First-principles data

Crystal, Symmetry, Functional, E_hull [meV atom⁻¹], Cohesion energy [eV/atom], Density [g cm⁻³], Spin-orbit-corrected formation energy per atom [eV/atom]
tetragonal Pb5SeS4, I4/mmm, r2SCAN+rVV10, 6, 3.72, 7.71, -0.549